Computed values

Task: estimate the r2SCAN result for LaCr2Al20 (space group Fd-3m).
Answer: unscreened Drude plasma energy 3.00 eV, lowest plasmon energy 15.99 eV, plasmonic quality factor −ε_1/ε_2 at 633 nm 0.61, solar-weighted absorptance of an optically thick sample 26 %, visible light transmission (VLT) through a 10 nm film 15 % and mean imaginary part of the interband dielectric function from 800 to 2500 nm 94

Task: estimate the r2SCAN result for CoPd5As (space group P4/mmm).
Answer: Co-3d N(E_F) per eV per Co atom 0.31, Pd-4d N(E_F) per eV per Pd atom 0.18, As-4s N(E_F) per eV per As atom 0.057 and As-4p N(E_F) per eV per As atom 0.32

Q: What does r2SCAN shifted to the HSE06 gap give for Na2PbNpF8 (space group Pmmm)?
A: The refractive index n along [100] at λ = 589 nm is 1.60, the n_b(589 nm) is 1.58 and the c-axis refractive index at 589 nm is 1.62.

Q: What does r2SCAN+U give for NiCoFeF6 (space group P42nm)?
A: The computed smallest direct gap is 2.68 eV.

Task: estimate the r2SCAN+rVV10 result for C26H30Co2N16O6 (space group P-1).
Answer: m_h* along a 6.4 m₀

Q: What does r2SCAN give for strontium peroxide (SrO2) (space group Immm)?
A: The electron density-of-states effective mass is 1.7 m₀, the electron effective density of states (Nc) at room temperature is 5.4e+19 per cm³, the energy of the next conduction band above the lowest one is 4.01 eV, the hole effective mass m_h* is 1.5 m₀, the m_dh* is 3.2 m₀ and the effective density of states in the valence band at room temperature is 1.4e+20 per cm³.

Q: What does r2SCAN give for BaSr2O3 (space group Immm)?
A: The electron density-of-states effective mass is 0.74 m₀, the electron effective density of states (Nc) at room temperature is 1.6e+19 per cm³, the energy of the next conduction band above the lowest one is 1.07 eV, the hole effective mass m_h* is 0.99 m₀, the m_dh* is 8.0 m₀ and the effective density of states in the valence band at room temperature is 5.6e+20 per cm³.

Task: estimate the r2SCAN result for Hf2ZnSb3 (space group P-4m2).
Answer: minimum Zn–Sb interatomic distance 2.78 Å and minimum Hf–Sb interatomic distance 2.94 Å

Q: What does r2SCAN+U give for KCa2PuO6 (space group R3)?
A: The 3p-projected electron count per K site in the occupied bands is 6.0, the K 3p-band center vs. VBM (occupied states) is -11.26 eV, the 6d-projected electron count per Pu site in the occupied bands is 1.7, the Pu 6d-band center vs. VBM (occupied states) is -2.92 eV, the 5f-projected electron count per Pu site in the occupied bands is 4.7 and the Pu 5f-band center vs. VBM (occupied states) is -1.62 eV.

Task: estimate the r2SCAN result for YMn2Pd8 (space group C2/m).
Answer: net magnetic moment μ 0.00 μ_B/atom

Task: estimate the r2SCAN result for FeCo4Zn (space group Cmmm).
Answer: second-order elastic constant C11 329 GPa, second-order elastic constant C12 159 GPa, second-order elastic constant C13 41.9 GPa, second-order elastic constant C22 229 GPa, second-order elastic constant C23 156 GPa and second-order elastic constant C33 332 GPa

Task: estimate the r2SCAN result for K2AmF7 (space group C2/c).
Answer: minimum Am–F interatomic distance 2.13 Å and minimum K–F interatomic distance 2.65 Å

Q: What does r2SCAN give for Li13In3 (space group Fd-3m)?
A: The second-order elastic constant C11 is 36.5 GPa, the second-order elastic constant C12 is 16.0 GPa and the second-order elastic constant C44 is 27.7 GPa.

Task: estimate the r2SCAN result for V5Ru2Rh (space group I4/mmm).
Answer: ρλ along the worst axis 10.4 ×10⁻¹⁶ Ω m² and transport spin polarization 12 %

Q: What does r2SCAN give for La2In8Ga (space group P4/mmm)?
A: The EFG V_zz (La) is 1.02 ×10²¹ V/m², the asymmetry parameter of the electric field gradient at La is 0.00, the magnitude of C_Q(La) is 5.10 MHz, the highest pure quadrupole resonance frequency of lanthanum is 1.09 MHz and the EFG V_zz (Ga) is 0.03 ×10²¹ V/m².

Task: estimate the r2SCAN+rVV10 result for TlSbO3 (space group P-31c).
Answer: ΔH_f -1.43 eV/atom

Q: What does r2SCAN give for V2CrPt8 (space group C2/m)?
A: The ΔH_f is -0.45 eV/atom.

Q: What does r2SCAN+U give for V2O3F3 (space group P1)?
A: The minimum V–O interatomic distance is 1.61 Å and the minimum V–F interatomic distance is 1.86 Å.

Task: estimate the r2SCAN result for CaZr2N3 (space group Immm).
Answer: unscreened Drude plasma energy 3.05 eV, lowest principal unscreened plasma frequency 2.41 eV, lowest plasmon energy 12.71 eV, solar-weighted absorptance of an optically thick sample 69 %, visible light transmission (VLT) through a 10 nm film 68 % and bandwidth of hyperbolic dispersion 0.00 eV

Q: What does r2SCAN+rVV10 give for C10H16B2Cl6P2 (space group Cmc21)?
A: The 2p-projected electron count per C site in the occupied bands is 3.3, the 1s-projected electron count per H site in the occupied bands is 0.6, the H 1s-band center vs. VBM (occupied states) is -4.49 eV, the 2p-projected electron count per B site in the occupied bands is 2.2, the 3p-projected electron count per P site in the occupied bands is 2.7 and the 3p-projected electron count per Cl site in the occupied bands is 5.3.

Task: estimate the r2SCAN result for BaRuZn2Ga (space group P4/mmm).
Answer: mean atoms-in-molecules (AIM) charge on Ba 1.29 e, mean atoms-in-molecules (AIM) charge on Ru -1.01 e, mean atoms-in-molecules (AIM) charge on Zn -0.09 e and mean atoms-in-molecules (AIM) charge on Ga -0.09 e

Task: estimate the HSE06 result for As2S3O12 (space group P21/c).
Answer: computed smallest direct gap 6.53 eV and computed band gap with SOC 6.47 eV

Task: estimate the r2SCAN shifted to the HSE06 gap result for strontium pyroniobate (Sr2Nb2O7) (space group Cmc21).
Answer: E_onset (direct absorption, α = 1/μm) 4.79 eV, computed absorption onset relative to the band gap 0.59 eV, E_onset (direct absorption, α = 10/μm) 5.08 eV, coefficient of direct absorption for 589 nm light 0.00 per μm and ideal PCE at 0.5 μm absorber thickness (direct transitions only) 0.0 %

Task: estimate the r2SCAN result for SrLaSn6 (space group R-3m).
Answer: imaginary part of the interband dielectric function at 0.5 eV 141, imaginary part of the interband dielectric function at 0.75 eV 83, imaginary part of the interband dielectric function at 1 eV 53, imaginary part of the interband dielectric function at 1.25 eV 39, imaginary part of the interband dielectric function at 1.5 eV 30 and imaginary part of the interband dielectric function at 2 eV 21